Computed values

| Crystal | Space group | Theory | Remark | Conduction-band effective mass [m0] |
|---|---|---|---|---|
| SrLaBiS (strontium lanthanum bismuth sulfide) | R3m, #160 | r2SCAN | - | 0.30 |
| Pb3Hg2SSe4 | R3m | r2SCAN | - | 0.10 |
| RbKAuAs (rubidium potassium gold arsenide) | Amm2, #38 | OFR2 | - | 0.32 |
| Be2Cl3I | Cm | LDA | - | 0.63 |
| LiTaOsGe (lithium tantalum osmium germanide) | F-43m, #216 | LDA | - | 0.35 |
| Cs2NaIrCl6 | P-3m1 | PBEsol | doubtful | 1.44 |
| Bi3Tl3Se2STe3 | Cm, #8 | r2SCAN | - | 0.14 |
| RbCsAg3AuP2 | Cm, #8 | r2SCAN | doubtful | 0.26 |